| compound | symmetry | method | result |
|---|---|---|---|
| AsCNbTi | P$\bar{6}$m2 | r2SCAN meta-GGA | average Bader volume of Ti 8.9 Å^3; average Bader volume of Nb 12.6 Å^3; average Bader volume of C 12.9 Å^3; average Bader volume of As 20.6 Å^3 |
| Hf-Co-Ga compound HfCo$_6$Ga$_6$ | Immm | r2SCAN meta-GGA | average Bader volume of Hf 14.2 Å^3; average Bader volume of Co 12.2 Å^3; average Bader volume of Ga 14.2 Å^3 |
| lanthanum cobalt platinum arsenide La$_2$Co$_3$PtAs$_4$ | P$\bar{4}$m2 | r2SCAN meta-GGA | average Bader volume of La 20.0 Å^3; average Bader volume of Co 12.9 Å^3; average Bader volume of Pt 21.0 Å^3; average Bader volume of As 18.6 Å^3 |
| Fe$_5$K$_3$O$_{24}$P$_6$ | C2/c | r²SCAN+U | average Bader volume of K 20.3 Å^3; average Bader volume of Fe 8.2 Å^3; average Bader volume of P 2.8 Å^3; average Bader volume of O 15.8 Å^3 |
| molybdenum nickel silicide MoNi$_2$Si$_3$ | Pmc2$_1$ | r2SCAN meta-GGA | average Bader volume of Mo 14.6 Å^3; average Bader volume of Ni 12.3 Å^3; average Bader volume of Si 12.5 Å^3 |
| Y6Rh5Zn | Immm | r2SCAN meta-GGA | average Bader volume of Y 15.0 Å^3; average Bader volume of Rh 26.4 Å^3; average Bader volume of Zn 22.1 Å^3 |
| cesium beryllium vanadium chloride CsBe$_2$VCl$_8$ | R$\bar{3}$ | r²SCAN+U+rVV10 | average Bader volume of Cs 35.5 Å^3; average Bader volume of Be 1.8 Å^3; average Bader volume of V 9.4 Å^3; average Bader volume of Cl 28.8 Å^3 |
| ordered Rb$_{0.5}$K$_{0.5}$VO$_3$ | C2/c | r2SCAN meta-GGA | average Bader volume of Rb 25.1 Å^3; average Bader volume of K 20.6 Å^3; average Bader volume of V 7.9 Å^3; average Bader volume of O 19.3 Å^3 |
| Ti-V-Au compound TiV$_2$Au | P4$_2$/mmc | r2SCAN meta-GGA | average Bader volume of Ti 11.3 Å^3; average Bader volume of V 12.7 Å^3; average Bader volume of Au 24.4 Å^3 |
| Sr2CuZn2P3 | P63/mmc | r2SCAN meta-GGA | average Bader volume of Sr 18.3 Å^3; average Bader volume of Cu 16.6 Å^3; average Bader volume of Zn 14.5 Å^3; average Bader volume of P 27.4 Å^3 |
| thallium lanthanum bismuth selenide Tl$_3$La$_2$BiSe$_6$ | C2/m | r²SCAN+rVV10 | average Bader volume of Tl 31.6 Å^3; average Bader volume of La 22.3 Å^3; average Bader volume of Bi 24.2 Å^3; average Bader volume of Se 34.7 Å^3 |
| Ti-Au compound TiAu$_4$ | Immm | r2SCAN meta-GGA | average Bader volume of Ti 10.3 Å^3; average Bader volume of Au 19.0 Å^3 |
| HfCo | Cmcm | r2SCAN meta-GGA | average Bader volume of Hf 14.1 Å^3; average Bader volume of Co 17.6 Å^3 |
| InTeSe | P21/c | r²SCAN+rVV10 | average Bader volume of In 21.5 Å^3; average Bader volume of Te 41.5 Å^3; average Bader volume of Se 28.9 Å^3 |
| cesium tin tantalum sulfide CsSnTaS$_5$ | P$\bar{1}$ | r²SCAN+rVV10 | average Bader volume of Cs 37.7 Å^3; average Bader volume of Sn 17.3 Å^3; average Bader volume of Ta 12.3 Å^3; average Bader volume of S 30.6 Å^3 |
| Ba-Sr-Ca compound Ba$_2$Sr$_4$Ca$_5$ | C2/m | r2SCAN meta-GGA | average Bader volume of Ba 48.1 Å^3; average Bader volume of Sr 44.0 Å^3; average Bader volume of Ca 61.6 Å^3 |